Simulation summary

Formula & Symmetry & Case & Functional & Result \\
\hline
monoclinic Y$_4$PAsBi$_2$ & P2/m & - & DFT-PBEsol & frequency of the lowest Γ-point optical mode (negative values denote imaginary frequencies) 65.02 cm-1 \\
rhombohedral TaLi$_7$O$_6$ & R3 & ε_[0001] = +1.2%, uniaxial & DFT-PBEsol & frequency of the lowest Γ-point optical mode (negative values denote imaginary frequencies) 182.8 cm-1; direction-averaged optical dielectric constant 3.481; orientationally averaged refractive index in the long-wavelength limit 1.866; optical anisotropy Δn (n$_e$ − n$_o$) 0.054 \\
KRbNaBiF6 & F-43m & - & PBEsol+D3(BJ)-ATM & frequency of the lowest Γ-point optical mode (negative values denote imaginary frequencies) -95.10 cm-1; direction-averaged optical dielectric constant 2.318; orientationally averaged refractive index in the long-wavelength limit 1.522; optical anisotropy Δn (n$_e$ − n$_o$) 0.000 \\
orthorhombic Zn$_6$S$_5$Se & C222 & - & DFT-PBEsol & frequency of the lowest Γ-point optical mode (negative values denote imaginary frequencies) 76.28 cm-1; mean phonon thermal conductivity κ$_{ph}$ at a temperature of 300 K 21.66 W m-1 K-1; average lattice thermal conductivity of the isotopically pure crystal at room temperature 23.14 W m-1 K-1 \\